{"formula": "rhombohedral La4Ba3Se9", "sg": "R3, no. 146", "xc": "r²SCAN", "static dielectric constant ε0": 14}
{"formula": "rhombohedral Ti2GeN", "sg": "R-3m, no. 166", "xc": "GGA-PBEsol", "basal-plane ρλ [10⁻¹⁶ Ω m²]": 8.625, "product of resistivity and electron mean free path along the c direction [10⁻¹⁶ Ω m²]": 14.25, "VRH Poisson's ratio": 0.358, "longitudinal sound velocity vl (polycrystalline) [km/s]": 6.415, "S-wave velocity of the polycrystalline material [km/s]": 3.013, "elastic Debye temperature θD [K]": 433.0}
{"formula": "tetragonal Si5C3Ge2", "sg": "I-4m2, no. 119", "case": "+1.6% biaxial strain parallel to (001)", "xc": "HSE", "electronic DOS in a window of about ±0.2 eV centered on the Fermi energy [states/eV per atom]": 0.078, "average in-plane stress (tensile positive) [GPa]": 3.424}
{"formula": "monoclinic W3CrV8", "sg": "C2/m, no. 12", "xc": "MACE-MPA-0 (machine-learned potential)", "B0 [GPa]": 223}